DFT results

[r2SCAN+rVV10] SrRhPdP2(1 0 0) (#119), 8.3 Å film: surface energy = 1.11 J/m²